## O vacancy near the SiO₂/Si(001) interface (model 3), 0.9 Å into the Si from interface 1, total charge 0, reaction: Si-Si + H2O → Si-OH + H-Si
r2SCAN + harmonic transition-state theory results
remark: one path at one site in one model; the bonds that change differ from those named; only H's modes are counted, with one too many at the saddle; no tunnelling; not checked against measurements
deuterium kinetic isotope effect (kH/kD) for the backward reaction at 125 °C: 0.7
deuterium kinetic isotope effect (kH/kD) for the backward reaction at 400 °C: 0.8

## near-interface Ge dangling bond with two Si and one Ge back-bonds at SiO₂ on strain-relaxed Si₀.₅Ge₀.₅(001), 0.5 Å into the Si0.5Ge0.5 from interface 2, total charge +1, reaction: Ge-H + H in a bond of the channel → bare Ge + H2
r2SCAN + harmonic transition-state theory results
remark: one path at one site in one model; only H's modes are counted; no tunnelling; the same calculation in HSE06 missed its lab check
deuterium kinetic isotope effect (kH/kD) for the backward reaction at 125 °C: 2.6
deuterium kinetic isotope effect (kH/kD) for the backward reaction at 400 °C: 2.2

## unsaturated bond on a Ga atom bonded to three As atoms, close to the interface of Al₂O₃ on In₀.₅Ga₀.₅As(110), 1.2 Å into the In0.5Ga0.5As from interface 1, the upper (110) face of In0.5Ga0.5As against Al2O3, total charge +1, reaction: Ga-H + H in a bond of the channel → bare Ga + H2
r2SCAN + harmonic transition-state theory results
remark: one path at one site in one model; the bonds that change differ from those named; only H's modes are counted; no tunnelling; not checked against measurements
deuterium kinetic isotope effect (kH/kD) for the backward reaction at 125 °C: 3.2
deuterium kinetic isotope effect (kH/kD) for the backward reaction at 400 °C: 2.4